Relaxed structures from a DFT study of an Al vacancy near the interface of pseudomorphic Al0.5Ga0.5N on GaN(0001)

They can include metastable forms and reference structures, such as a clean host or a free molecule. Learned potentials proposed many of the starting structures, and made any amorphous part.

A periodic cell (Al39Ga120N160, charge -2, net moment 1 μB), relaxed in r2SCAN:
319
Lattice="12.7344 0 0 0 11.0283 0 0 0 25.6158" pbc="T T T"
N 0.004 1.84 0.714
N 3.181 1.838 0.671
N 6.371 1.842 0.732
N 9.549 1.84 0.683
N 1.59 4.597 0.684
N 4.78 4.598 0.732
N 7.958 4.596 0.684
N 11.143 4.598 0.728
N 3.186 7.354 0.729
N 6.367 7.353 0.685
N 9.553 7.355 0.729
N 12.733 7.352 0.682
N 1.594 10.114 0.714
N 4.776 10.108 0.685
N 7.962 10.112 0.73
N 11.14 10.11 0.681
Ga 1.596 0.923 1.334
Ga 4.768 0.919 1.327
Ga 7.966 0.924 1.347
Ga 11.142 0.919 1.324
Ga 0.005 3.677 1.337
Ga 3.178 3.672 1.326
Ga 6.373 3.681 1.348
Ga 9.547 3.675 1.333
Ga 1.586 6.432 1.332
Ga 4.78 6.438 1.347
Ga 7.955 6.432 1.335
Ga 11.149 6.438 1.344
Ga 3.186 9.197 1.338
Ga 6.363 9.189 1.335
Ga 9.558 9.195 1.345
Ga 12.732 9.191 1.324
N 1.593 0.921 3.295
N 4.772 0.919 3.292
N 7.96 0.921 3.304
N 11.14 0.92 3.29
N 0.001 3.678 3.297
N 3.181 3.675 3.291
N 6.369 3.679 3.305
N 9.548 3.676 3.295
N 1.589 6.433 3.294
N 4.777 6.436 3.304
N 7.957 6.433 3.296
N 11.143 6.435 3.302
N 3.184 9.193 3.298
N 6.365 9.19 3.296
N 9.552 9.192 3.303
N 12.732 9.191 3.289
Ga -0.001 1.838 3.925
Ga 3.183 1.839 3.93
Ga 6.365 1.838 3.929
Ga 9.552 1.839 3.932
Ga 1.592 4.596 3.93
Ga 4.773 4.595 3.929
Ga 7.96 4.597 3.935
Ga 11.142 4.595 3.928
Ga 0 7.355 3.93
Ga 3.182 7.354 3.928
Ga 6.367 7.353 3.935
Ga 9.55 7.353 3.93
Ga 1.59 10.111 3.925
Ga 4.774 10.111 3.931
Ga 7.958 10.11 3.93
Ga 11.144 10.112 3.93
N 3.182 1.839 5.886
N 6.365 1.838 5.887
N 9.549 1.839 5.887
N 12.733 1.838 5.883
N 1.591 4.595 5.886
N 4.773 4.595 5.887
N 7.958 4.596 5.89
N 11.141 4.595 5.885
N 3.182 7.353 5.885
N 6.366 7.352 5.89
N 9.548 7.352 5.887
N 12.732 7.353 5.886
N 1.59 10.11 5.882
N 4.774 10.11 5.887
N 7.957 10.11 5.887
N 11.141 10.11 5.885
Ga 1.589 0.919 6.524
Ga 4.773 0.92 6.526
Ga 7.957 0.919 6.526
Ga 11.142 0.92 6.525
Ga 3.182 3.676 6.526
Ga 6.365 3.676 6.527
Ga 9.55 3.677 6.527
Ga 12.732 3.676 6.525
Ga 1.59 6.434 6.523
Ga 4.773 6.433 6.526
Ga 7.958 6.434 6.529
Ga 11.141 6.433 6.526
Ga -0.001 9.191 6.524
Ga 3.18 9.191 6.525
Ga 6.366 9.191 6.526
Ga 9.549 9.19 6.526
N 1.588 0.919 8.475
N 4.772 0.92 8.476
N 7.956 0.918 8.479
N 11.139 0.92 8.474
N 3.181 3.676 8.476
N 6.365 3.676 8.48
N 9.547 3.676 8.477
N 12.731 3.676 8.476
N 1.589 6.434 8.472
N 4.772 6.433 8.479
N 7.956 6.432 8.48
N 11.139 6.433 8.478
N 3.18 9.19 8.476
N 6.365 9.189 8.476
N 9.546 9.189 8.478
N 12.732 9.19 8.473
Ga 3.179 1.837 9.123
Ga 6.363 1.837 9.123
Ga 9.55 1.838 9.121
Ga 12.73 1.837 9.125
Ga 1.589 4.598 9.118
Ga 4.771 4.594 9.123
Ga 7.958 4.594 9.125
Ga 11.139 4.594 9.124
Ga -0.001 7.353 9.121
Ga 3.178 7.351 9.123
Ga 6.365 7.352 9.123
Ga 9.548 7.351 9.125
Ga 1.587 10.109 9.124
Ga 4.773 10.108 9.117
Ga 7.955 10.108 9.124
Ga 11.141 10.11 9.118
N 3.179 1.837 11.069
N 6.362 1.836 11.072
N 9.547 1.84 11.065
N 12.727 1.836 11.069
N 1.59 4.601 11.06
N 4.771 4.593 11.073
N 7.957 4.594 11.073
N 11.134 4.594 11.071
N 3.178 7.349 11.07
N 9.544 7.35 11.075
N 6.366 7.352 11.071
N 12.733 7.352 11.064
N 1.585 10.107 11.069
N 4.777 10.108 11.059
N 7.953 10.107 11.074
N 11.139 10.109 11.058
Ga 1.58 0.915 11.729
Ga 4.769 0.913 11.716
Ga 7.958 0.919 11.716
Ga 11.137 0.915 11.729
Ga 3.174 3.678 11.717
Ga 6.364 3.674 11.718
Ga 9.549 3.672 11.731
Ga 12.733 3.677 11.716
Ga 1.585 6.434 11.73
Ga 4.77 6.434 11.718
Ga 7.955 6.43 11.727
Ga 11.143 6.433 11.718
Ga 3.18 9.191 11.716
Ga 6.36 9.189 11.726
Ga 9.552 9.192 11.715
Ga 12.727 9.19 11.729
N 0.032 3.709 13.642
N 3.225 9.207 13.64
N 1.611 0.934 13.664
N 4.742 0.893 13.668
N 7.983 0.935 13.658
N 11.096 0.89 13.665
N 3.144 3.665 13.668
N 6.392 3.689 13.665
N 9.517 3.654 13.687
N 1.558 6.424 13.686
N 4.805 6.447 13.66
N 7.924 6.409 13.686
N 11.168 6.452 13.657
N 6.335 9.168 13.684
N 9.573 9.205 13.659
N 12.684 9.171 13.665
Al 3.163 1.83 14.239
Ga 6.358 1.829 14.293
Al 9.555 1.83 14.285
Ga 12.731 1.839 14.347
Al 1.581 4.598 14.275
Ga 4.766 4.592 14.293
Al 7.957 4.587 14.278
Ga 11.152 4.592 14.301
Al 6.363 7.347 14.274
Ga 3.181 7.366 14.301
Ga 9.553 7.352 14.289
Al 12.728 7.365 14.286
Ga 1.588 10.111 14.349
Al 4.765 10.104 14.272
Ga 7.958 10.109 14.288
Al 11.143 10.112 14.275
N 3.392 1.96 16.09
N 6.396 1.843 16.247
N 9.472 1.811 16.168
N 12.553 1.992 16.184
N 1.549 4.588 16.166
N 4.815 4.612 16.246
N 7.917 4.572 16.17
N 11.134 4.655 16.248
N 3.244 7.324 16.248
N 6.338 7.328 16.167
N 12.671 7.308 16.169
N 9.563 7.381 16.244
N 1.634 9.886 16.185
N 4.748 10.075 16.165
N 7.98 10.121 16.244
N 11.096 10.087 16.162
Ga 4.769 0.876 16.844
Al 7.957 0.915 16.813
Ga 11.162 0.927 16.802
Ga 3.147 3.702 16.84
Al 6.366 3.665 16.809
Ga 9.548 3.657 16.803
Al 12.711 3.68 16.804
Ga 1.573 6.445 16.803
Al 4.79 6.423 16.814
Ga 7.951 6.423 16.811
Al 11.13 6.449 16.814
Ga 0.017 9.208 16.802
Al 3.17 9.173 16.805
Ga 6.356 9.179 16.814
Al 9.559 9.203 16.808
N 7.989 0.936 18.71
N 0.026 3.719 18.708
N 6.402 3.692 18.707
N 4.819 6.449 18.712
N 11.166 6.46 18.713
N 3.233 9.196 18.709
N 9.581 9.213 18.707
N 4.752 0.895 18.791
N 11.098 0.898 18.774
N 3.154 3.672 18.789
N 9.514 3.656 18.773
N 1.558 6.418 18.775
N 7.926 6.413 18.776
N 6.336 9.169 18.779
N 12.692 9.167 18.775
N 1.642 0.951 18.98
Ga 0.03 1.832 19.285
Ga 6.375 1.838 19.344
Al 9.553 1.831 19.332
Al 1.578 4.594 19.34
Ga 4.783 4.599 19.344
Al 7.956 4.589 19.335
Ga 11.149 4.6 19.334
Al 6.364 7.349 19.341
Ga 3.189 7.358 19.335
Ga 9.557 7.362 19.339
Al 12.728 7.36 19.331
Ga 1.599 10.142 19.285
Al 4.762 10.102 19.345
Ga 7.966 10.114 19.339
Al 11.147 10.114 19.33
Al 3.169 1.833 19.353
N 9.51 1.82 21.234
N 1.558 4.578 21.241
N 7.924 4.577 21.235
N 6.336 7.335 21.238
N 12.696 7.327 21.234
N 4.744 10.089 21.244
N 11.105 10.09 21.235
N 3.199 1.848 21.271
N 0.001 1.878 21.317
N 6.41 1.859 21.312
N 4.818 4.622 21.311
N 11.166 4.621 21.308
N 3.221 7.363 21.308
N 9.579 7.375 21.309
N 1.626 10.093 21.317
N 7.991 10.129 21.309
Al 1.598 0.924 21.761
Ga 4.777 0.918 21.875
Al 7.969 0.924 21.867
Ga 11.14 0.922 21.854
Ga 3.182 3.682 21.873
Al 6.375 3.68 21.869
Ga 9.545 3.67 21.86
Al 12.733 3.678 21.862
Ga 1.582 6.431 21.86
Al 4.783 6.439 21.868
Ga 7.952 6.43 21.864
Al 11.146 6.439 21.864
Ga -0.001 9.187 21.854
Al 3.182 9.19 21.864
Ga 6.359 9.189 21.866
Al 9.559 9.198 21.865
N 1.631 0.943 23.723
N 4.751 0.897 23.841
N 7.997 0.941 23.769
N 11.105 0.899 23.83
N 0.036 3.707 23.769
N 3.152 3.668 23.84
N 6.406 3.699 23.77
N 9.516 3.658 23.83
N 1.558 6.419 23.83
N 7.926 6.414 23.831
N 4.816 6.457 23.77
N 11.177 6.457 23.767
N 3.228 9.209 23.77
N 6.337 9.171 23.833
N 9.586 9.212 23.767
N 12.696 9.17 23.83
Ga 0.015 1.838 24.357
Al 3.175 1.835 24.373
Ga 6.375 1.842 24.391
Al 9.553 1.837 24.395
Al 1.589 4.599 24.395
Ga 4.782 4.601 24.39
Al 7.959 4.594 24.397
Ga 11.149 4.6 24.384
Ga 3.189 7.358 24.386
Al 6.367 7.352 24.398
Ga 9.557 7.357 24.386
Al 12.732 7.356 24.393
Ga 1.597 10.125 24.357
Al 4.775 10.107 24.398
Ga 7.966 10.114 24.388
Al 11.142 10.111 24.391

A periodic cell (Al39Ga120N160, charge +1), relaxed in r2SCAN:
319
Lattice="12.7344 0 0 0 11.0283 0 0 0 25.6158" pbc="T T T"
N 0 1.828 0.719
N 3.176 1.826 0.672
N 6.363 1.829 0.717
N 9.546 1.827 0.675
N 1.588 4.581 0.671
N 4.771 4.584 0.718
N 7.953 4.584 0.676
N 11.143 4.584 0.72
N 3.182 7.344 0.722
N 6.361 7.342 0.678
N 9.549 7.343 0.726
N 12.73 7.341 0.679
N 1.59 10.102 0.721
N 4.769 10.101 0.673
N 7.956 10.101 0.724
N 11.138 10.1 0.677
Ga 4.766 0.907 1.337
Ga 7.96 0.914 1.349
Ga 11.134 0.907 1.339
Ga 3.174 3.662 1.338
Ga 6.368 3.67 1.347
Ga 9.542 3.664 1.336
Ga 1.584 6.419 1.337
Ga 4.777 6.426 1.349
Ga 7.949 6.421 1.339
Ga 3.186 9.185 1.349
Ga 6.357 9.179 1.337
Ga 12.726 9.178 1.339
Ga 1.594 0.913 1.352
Ga 0.004 3.669 1.35
Ga 11.145 6.426 1.35
Ga 9.552 9.185 1.351
N 1.593 0.919 3.303
N 4.771 0.917 3.295
N 7.959 0.92 3.302
N 11.141 0.917 3.295
N 0.002 3.676 3.303
N 3.18 3.674 3.295
N 6.367 3.676 3.301
N 9.549 3.674 3.294
N 1.589 6.43 3.295
N 4.775 6.433 3.302
N 7.956 6.432 3.296
N 11.144 6.433 3.303
N 3.184 9.191 3.302
N 6.363 9.189 3.295
N 9.552 9.191 3.303
N 12.732 9.188 3.296
Ga 3.184 1.838 3.938
Ga 6.365 1.838 3.933
Ga 9.551 1.839 3.936
Ga 12.733 1.837 3.935
Ga 1.592 4.596 3.939
Ga 4.774 4.595 3.933
Ga 7.959 4.596 3.935
Ga 11.142 4.595 3.933
Ga 0.001 7.353 3.937
Ga 3.182 7.352 3.934
Ga 6.367 7.353 3.936
Ga 9.55 7.352 3.933
Ga 1.59 10.108 3.935
Ga 4.775 10.11 3.938
Ga 7.957 10.109 3.933
Ga 11.143 10.11 3.938
N 0.002 1.846 5.893
N 3.185 1.846 5.896
N 6.367 1.845 5.892
N 9.554 1.846 5.893
N 1.594 4.605 5.896
N 4.776 4.604 5.892
N 7.961 4.603 5.891
N 11.146 4.604 5.892
N 0.003 7.362 5.895
N 3.184 7.362 5.893
N 6.368 7.361 5.894
N 9.553 7.36 5.892
N 1.593 10.118 5.894
N 4.776 10.118 5.896
N 7.96 10.116 5.892
N 11.146 10.117 5.895
Ga 1.593 0.928 6.529
Ga 4.777 0.928 6.528
Ga 7.961 0.927 6.524
Ga 11.146 0.927 6.529
Ga 0.002 3.684 6.528
Ga 3.186 3.685 6.527
Ga 6.369 3.685 6.523
Ga 9.554 3.685 6.524
Ga 1.594 6.444 6.53
Ga 4.775 6.444 6.527
Ga 7.961 6.443 6.524
Ga 11.146 6.443 6.527
Ga 0.003 9.2 6.531
Ga 3.183 9.2 6.531
Ga 6.368 9.2 6.527
Ga 9.553 9.199 6.527
N 1.596 0.936 8.492
N 4.778 0.935 8.49
N 7.964 0.935 8.485
N 11.15 0.934 8.488
N 0.004 3.691 8.489
N 3.188 3.693 8.487
N 6.372 3.694 8.484
N 9.557 3.693 8.481
N 1.595 6.454 8.491
N 4.776 6.454 8.489
N 7.963 6.451 8.482
N 11.15 6.452 8.489
N 0.008 9.21 8.492
N 3.183 9.21 8.495
N 6.368 9.209 8.487
N 9.556 9.207 8.488
Ga 0.005 1.854 9.125
Ga 3.187 1.856 9.117
Ga 6.372 1.855 9.112
Ga 9.558 1.856 9.112
Ga 1.596 4.615 9.114
Ga 4.78 4.615 9.113
Ga 7.967 4.614 9.111
Ga 11.146 4.613 9.117
Ga 0.005 7.375 9.125
Ga 3.185 7.374 9.126
Ga 6.373 7.371 9.114
Ga 9.555 7.369 9.118
Ga 1.594 10.131 9.131
Ga 4.778 10.126 9.122
Ga 7.963 10.125 9.116
Ga 11.15 10.125 9.122
N 0.009 1.859 11.091
N 3.192 1.867 11.085
N 6.372 1.861 11.076
N 9.562 1.863 11.068
N 1.601 4.625 11.073
N 4.783 4.625 11.076
N 7.971 4.621 11.069
N 11.148 4.621 11.078
N 0.011 7.389 11.091
N 3.184 7.388 11.095
N 6.376 7.38 11.074
N 9.555 7.374 11.08
N 1.595 10.147 11.104
N 4.775 10.133 11.089
N 7.962 10.129 11.079
N 11.157 10.129 11.084
Ga 4.785 0.945 11.703
Ga 7.971 0.943 11.694
Ga 11.146 0.94 11.719
Ga 1.601 0.958 11.728
Ga 0.007 3.703 11.704
Ga 3.192 3.711 11.695
Ga 6.38 3.704 11.693
Ga 9.559 3.698 11.711
Ga 1.594 6.458 11.72
Ga 4.783 6.466 11.7
Ga 7.964 6.456 11.711
Ga 11.151 6.46 11.708
Ga 0.012 9.223 11.74
Ga 3.179 9.226 11.729
Ga 6.371 9.214 11.715
Ga 9.559 9.213 11.704
N 8 0.96 13.647
N 0.044 3.729 13.648
N 6.414 3.727 13.647
N 4.759 0.937 13.69
N 11.116 0.917 13.676
N 1.657 1.008 13.724
N 3.175 3.704 13.677
N 9.533 3.684 13.68
N 1.569 6.443 13.694
N 7.932 6.446 13.682
N 4.809 6.495 13.658
N 11.188 6.489 13.665
N 0.006 9.226 13.741
N 6.331 9.207 13.688
N 9.59 9.232 13.662
N 3.193 9.262 13.712
Al 3.231 1.906 14.221
Ga 6.398 1.876 14.263
Al 9.56 1.86 14.258
Ga 12.726 1.879 14.322
Al 1.598 4.617 14.256
Ga 4.805 4.641 14.263
Al 7.975 4.624 14.254
Ga 11.159 4.623 14.272
Al 0.015 7.384 14.273
Ga 3.185 7.386 14.275
Al 6.373 7.386 14.261
Ga 9.558 7.377 14.273
Al 4.777 10.146 14.271
Ga 7.966 10.137 14.265
Al 11.145 10.139 14.27
Ga 1.601 10.215 14.335
N 9.48 1.828 16.152
N 6.412 1.885 16.217
N 12.592 1.939 16.197
N 1.597 4.546 16.151
N 4.831 4.646 16.216
N 7.94 4.603 16.15
N 11.177 4.65 16.23
N 3.205 7.404 16.239
N 6.326 7.369 16.159
N 9.58 7.388 16.235
N 12.723 7.351 16.175
N 7.98 10.142 16.227
N 11.101 10.091 16.17
N 4.711 10.162 16.168
N 1.6 10.266 16.467
Ga 4.71 1.048 16.731
Ga 3.242 3.57 16.715
Al 7.95 0.932 16.79
Ga 11.117 0.933 16.773
Al 0.006 3.67 16.769
Al 6.392 3.703 16.778
Ga 9.555 3.679 16.781
Ga 1.602 6.407 16.804
Al 4.784 6.449 16.791
Ga 7.95 6.447 16.796
Al 11.14 6.447 16.794
Ga 6.354 9.223 16.799
Al 9.535 9.201 16.798
Al 3.248 9.189 16.854
Ga 12.648 9.167 16.87
N 1.75 0.529 17.045
N 1.688 0.638 18.38
N 4.733 0.884 18.71
N 7.979 0.922 18.686
N 3.144 3.608 18.7
N 9.515 3.639 18.749
N 0.04 3.67 18.675
N 6.404 3.683 18.674
N 4.811 6.425 18.684
N 11.165 6.428 18.69
N 3.237 9.15 18.72
N 9.569 9.196 18.693
N 11.091 0.864 18.75
N 1.558 6.382 18.76
N 7.921 6.405 18.756
N 12.654 9.105 18.8
N 6.327 9.161 18.755
Al 3.207 1.818 19.254
Ga 6.368 1.834 19.311
Al 9.518 1.822 19.323
Ga 12.614 1.872 19.299
Al 1.596 4.558 19.304
Ga 4.785 4.569 19.306
Al 7.952 4.582 19.321
Ga 11.129 4.585 19.325
Ga 3.201 7.296 19.347
Al 6.359 7.334 19.327
Ga 9.546 7.341 19.335
Al 12.712 7.285 19.349
Al 4.775 10.093 19.326
Ga 7.954 10.1 19.334
Ga 1.578 9.938 19.351
Al 11.108 10.076 19.352
N 3.109 1.77 21.138
N 0.037 1.818 21.229
N 9.506 1.797 21.212
N 1.557 4.545 21.195
N 7.917 4.555 21.212
N 6.322 7.311 21.216
N 12.694 7.296 21.231
N 4.733 10.071 21.211
N 11.094 10.063 21.232
N 6.381 1.835 21.272
N 4.792 4.582 21.268
N 11.171 4.585 21.282
N 3.209 7.341 21.295
N 9.576 7.348 21.293
N 1.612 10.093 21.274
N 7.98 10.107 21.291
Al 1.587 0.885 21.848
Ga 4.751 0.892 21.843
Ga 3.164 3.636 21.838
Al 0.007 3.659 21.845
Al 7.95 0.902 21.86
Ga 11.116 0.885 21.859
Al 6.364 3.658 21.853
Ga 9.532 3.651 21.861
Ga 1.58 6.395 21.867
Al 4.776 6.406 21.862
Ga 7.941 6.407 21.863
Al 11.137 6.408 21.87
Ga 12.706 9.149 21.873
Al 3.191 9.164 21.863
Ga 6.351 9.164 21.864
Al 9.54 9.169 21.873
N 1.621 0.92 23.734
N 0.033 3.671 23.736
N 6.397 3.68 23.745
N 4.727 0.885 23.798
N 7.987 0.925 23.75
N 11.106 0.885 23.808
N 3.143 3.628 23.794
N 9.511 3.64 23.814
N 1.553 6.389 23.818
N 4.806 6.432 23.752
N 7.918 6.397 23.817
N 11.172 6.434 23.758
N 3.212 9.193 23.75
N 6.324 9.154 23.817
N 9.579 9.194 23.76
N 12.695 9.151 23.82
Ga 0.001 1.823 24.39
Al 3.172 1.817 24.393
Ga 6.363 1.827 24.384
Al 9.54 1.822 24.395
Al 1.585 4.569 24.391
Ga 4.774 4.577 24.384
Al 7.949 4.578 24.396
Ga 11.144 4.577 24.388
Ga 3.185 7.335 24.39
Al 6.358 7.334 24.398
Ga 9.549 7.337 24.395
Al 12.727 7.329 24.401
Ga 1.592 10.093 24.391
Al 4.765 10.093 24.394
Ga 7.956 10.098 24.392
Al 11.133 10.091 24.399

A periodic cell (Al39Ga120N160, charge +2, net moment 1 μB), relaxed in r2SCAN:
319
Lattice="12.7344 0 0 0 11.0283 0 0 0 25.6158" pbc="T T T"
N 0.002 1.839 0.73
N 3.181 1.837 0.685
N 6.369 1.839 0.732
N 9.549 1.837 0.687
N 1.59 4.594 0.687
N 4.777 4.596 0.732
N 7.957 4.594 0.686
N 11.144 4.596 0.732
N 3.185 7.354 0.732
N 6.365 7.351 0.687
N 9.552 7.353 0.732
N 12.733 7.352 0.688
N 1.593 10.111 0.73
N 4.774 10.109 0.687
N 7.961 10.111 0.732
N 11.141 10.109 0.687
Ga 4.771 0.916 1.339
Ga 11.139 0.916 1.339
Ga 3.179 3.673 1.34
Ga 9.546 3.673 1.34
Ga 1.588 6.43 1.34
Ga 7.955 6.43 1.339
Ga 6.363 9.187 1.34
Ga 12.73 9.188 1.34
Ga 1.598 0.922 1.352
Ga 7.966 0.922 1.352
Ga 0.006 3.679 1.351
Ga 6.374 3.679 1.352
Ga 4.782 6.436 1.352
Ga 11.149 6.436 1.352
Ga 3.19 9.194 1.352
Ga 9.557 9.193 1.352
N 1.592 0.921 3.306
N 4.771 0.919 3.299
N 7.959 0.921 3.306
N 11.139 0.919 3.299
N 0 3.678 3.306
N 3.18 3.675 3.299
N 6.367 3.678 3.306
N 9.547 3.676 3.298
N 1.588 6.433 3.299
N 4.775 6.435 3.306
N 7.955 6.433 3.298
N 11.143 6.435 3.306
N 3.183 9.192 3.306
N 6.363 9.19 3.299
N 9.551 9.192 3.306
N 12.731 9.19 3.299
Ga 3.18 1.84 3.94
Ga 6.362 1.838 3.935
Ga 9.548 1.84 3.939
Ga 12.729 1.838 3.936
Ga 1.589 4.596 3.939
Ga 4.77 4.595 3.936
Ga 7.956 4.597 3.938
Ga 11.138 4.596 3.935
Ga 3.179 7.353 3.935
Ga 6.364 7.354 3.938
Ga 9.546 7.353 3.935
Ga 12.731 7.354 3.939
Ga 1.587 10.11 3.936
Ga 4.772 10.111 3.939
Ga 7.954 10.11 3.935
Ga 11.14 10.111 3.939
N -0.001 1.838 5.891
N 3.183 1.839 5.893
N 6.366 1.838 5.89
N 9.551 1.839 5.892
N 1.591 4.595 5.893
N 4.774 4.595 5.89
N 7.959 4.596 5.891
N 11.142 4.595 5.89
N -0.001 7.353 5.892
N 3.183 7.353 5.89
N 6.367 7.353 5.891
N 9.55 7.352 5.889
N 1.591 10.11 5.891
N 4.775 10.11 5.893
N 7.958 10.109 5.889
N 11.142 10.11 5.893
Ga 1.593 0.919 6.53
Ga 4.777 0.92 6.529
Ga 7.96 0.919 6.527
Ga 11.144 0.92 6.529
Ga 0 3.676 6.529
Ga 3.185 3.676 6.529
Ga 6.369 3.676 6.527
Ga 9.552 3.677 6.528
Ga 1.593 6.434 6.527
Ga 4.777 6.434 6.527
Ga 7.96 6.433 6.528
Ga 11.143 6.433 6.528
Ga 0.002 9.191 6.529
Ga 3.184 9.19 6.528
Ga 6.369 9.19 6.527
Ga 9.551 9.19 6.527
N 1.59 0.92 8.486
N 4.774 0.92 8.482
N 7.958 0.919 8.48
N 11.142 0.92 8.481
N 3.183 3.676 8.482
N 6.367 3.677 8.48
N 9.549 3.677 8.479
N 12.732 3.676 8.483
N 1.59 6.435 8.478
N 4.774 6.434 8.481
N 7.958 6.434 8.48
N 11.14 6.434 8.481
N -0.001 9.191 8.481
N 3.181 9.191 8.483
N 6.367 9.19 8.478
N 9.548 9.19 8.481
Ga 3.182 1.839 9.117
Ga 6.366 1.839 9.115
Ga 9.548 1.84 9.114
Ga 12.73 1.838 9.119
Ga 1.59 4.598 9.112
Ga 4.774 4.596 9.116
Ga 7.958 4.597 9.117
Ga 11.137 4.596 9.117
Ga 3.18 7.351 9.117
Ga 6.367 7.354 9.116
Ga 9.546 7.352 9.119
Ga 12.732 7.352 9.114
Ga 1.588 10.109 9.119
Ga 4.776 10.109 9.111
Ga 7.955 10.109 9.118
Ga 11.139 10.11 9.113
N 3.184 1.84 11.076
N 6.366 1.839 11.07
N 9.55 1.841 11.067
N 12.731 1.838 11.08
N 1.591 4.601 11.064
N 4.775 4.596 11.071
N 7.96 4.597 11.069
N 11.136 4.595 11.073
N 3.18 7.349 11.073
N 0 7.352 11.067
N 6.369 7.354 11.068
N 9.546 7.351 11.074
N 1.588 10.109 11.08
N 4.779 10.108 11.063
N 7.955 10.108 11.073
N 11.14 10.11 11.064
Ga 1.591 0.92 11.694
Ga 4.781 0.914 11.698
Ga 7.96 0.919 11.7
Ga 11.133 0.915 11.703
Ga -0.001 3.685 11.694
Ga 3.182 3.686 11.699
Ga 6.369 3.677 11.701
Ga 9.547 3.676 11.713
Ga 1.589 6.435 11.712
Ga 4.779 6.435 11.7
Ga 7.956 6.431 11.713
Ga 11.14 6.435 11.701
Ga 3.19 9.188 11.693
Ga 6.367 9.188 11.712
Ga 9.549 9.19 11.701
Ga 12.725 9.186 11.704
N 0.032 3.703 13.646
N 3.221 9.209 13.646
N 1.621 0.938 13.681
N 4.751 0.895 13.663
N 7.99 0.936 13.653
N 11.106 0.897 13.669
N 3.15 3.67 13.663
N 6.397 3.693 13.656
N 9.52 3.658 13.68
N 1.56 6.42 13.681
N 7.927 6.414 13.679
N 4.809 6.453 13.653
N 11.171 6.454 13.654
N 6.336 9.172 13.679
N 9.579 9.208 13.655
N 12.695 9.172 13.669
Al 3.196 1.847 14.199
Ga 12.729 1.842 14.233
Ga 1.591 10.106 14.233
Ga 6.371 1.838 14.266
Al 9.548 1.839 14.255
Al 1.591 4.601 14.255
Ga 4.778 4.599 14.266
Al 7.958 4.595 14.261
Ga 11.14 4.6 14.267
Ga 3.189 7.352 14.267
Al 6.369 7.352 14.259
Ga 9.548 7.353 14.271
Al 12.73 7.352 14.255
Al 4.779 10.108 14.254
Ga 7.959 10.11 14.27
Al 11.137 10.108 14.253
N 3.405 1.967 16.076
N 9.499 1.821 16.154
N 6.409 1.854 16.229
N 12.497 2.008 16.151
N 1.558 4.586 16.158
N 4.816 4.622 16.229
N 7.924 4.576 16.158
N 11.153 4.631 16.23
N 3.227 7.349 16.231
N 6.339 7.334 16.157
N 12.69 7.318 16.156
N 9.572 7.373 16.232
N 1.619 9.82 16.151
N 4.751 10.086 16.158
N 7.987 10.127 16.232
N 11.098 10.085 16.156
Ga 4.816 0.882 16.831
Al 7.96 0.915 16.803
Ga 11.077 0.883 16.827
Ga 3.175 3.733 16.83
Al 6.375 3.677 16.8
Ga 9.535 3.673 16.805
Al 12.728 3.76 16.826
Ga 1.585 6.443 16.808
Al 4.798 6.434 16.803
Ga 7.95 6.425 16.806
Al 11.126 6.443 16.804
Al 3.254 9.149 16.827
Ga 6.374 9.178 16.808
Al 9.54 9.187 16.802
Ga 12.667 9.156 16.827
N 7.993 0.937 18.696
N 0.034 3.709 18.704
N 6.402 3.695 18.694
N 4.814 6.455 18.696
N 11.171 6.455 18.696
N 3.228 9.206 18.704
N 9.583 9.211 18.696
N 4.753 0.897 18.772
N 11.098 0.895 18.771
N 3.154 3.67 18.772
N 9.517 3.656 18.765
N 1.559 6.417 18.766
N 7.926 6.415 18.765
N 6.335 9.172 18.767
N 12.69 9.165 18.771
N 1.619 0.937 18.948
Ga 6.387 1.847 19.346
Al 9.534 1.838 19.343
Al 3.231 1.867 19.349
Ga 12.693 1.868 19.342
Ga 4.797 4.609 19.346
Al 7.954 4.595 19.337
Ga 11.135 4.608 19.346
Ga 3.196 7.345 19.348
Al 12.723 7.339 19.344
Al 6.366 7.351 19.341
Ga 9.552 7.358 19.342
Ga 1.596 10.061 19.343
Ga 7.966 10.113 19.343
Al 1.588 4.599 19.352
Al 4.778 10.104 19.353
Al 11.129 10.103 19.352
N 3.154 1.822 21.235
N 9.512 1.818 21.232
N 1.555 4.577 21.236
N 7.922 4.574 21.229
N 6.332 7.332 21.231
N 12.697 7.33 21.232
N 4.741 10.088 21.237
N 11.104 10.088 21.236
N 0.022 1.861 21.305
N 6.399 1.857 21.302
N 4.807 4.614 21.302
N 11.17 4.615 21.302
N 3.215 7.368 21.302
N 9.58 7.371 21.301
N 1.621 10.118 21.305
N 7.989 10.128 21.302
Al 1.594 0.922 21.864
Ga 4.774 0.91 21.877
Al 7.963 0.921 21.875
Ga 11.125 0.912 21.877
Al 0.001 3.686 21.876
Ga 3.175 3.681 21.877
Al 6.373 3.68 21.874
Ga 9.538 3.672 21.873
Ga 1.581 6.431 21.876
Al 4.782 6.437 21.875
Ga 7.949 6.427 21.871
Al 11.143 6.437 21.874
Al 3.193 9.188 21.877
Ga 6.361 9.183 21.874
Al 9.551 9.191 21.875
Ga 12.718 9.181 21.877
N 1.626 0.94 23.759
N 4.74 0.9 23.831
N 7.993 0.94 23.768
N 11.107 0.9 23.831
N 0.034 3.698 23.768
N 3.148 3.657 23.831
N 6.402 3.697 23.767
N 9.515 3.657 23.83
N 1.556 6.414 23.831
N 7.924 6.413 23.829
N 4.81 6.454 23.768
N 11.177 6.454 23.768
N 3.218 9.211 23.768
N 6.332 9.17 23.831
N 9.585 9.211 23.768
N 12.699 9.171 23.831
Ga 0.004 1.841 24.393
Al 3.179 1.836 24.401
Ga 6.372 1.842 24.395
Al 9.546 1.838 24.403
Al 1.587 4.595 24.404
Ga 4.781 4.599 24.395
Al 7.955 4.594 24.402
Ga 11.145 4.599 24.395
Ga 3.188 7.354 24.396
Al 6.364 7.351 24.403
Ga 9.554 7.355 24.394
Al 12.73 7.35 24.404
Ga 1.595 10.113 24.393
Al 4.772 10.107 24.403
Ga 7.963 10.112 24.395
Al 11.137 10.107 24.403
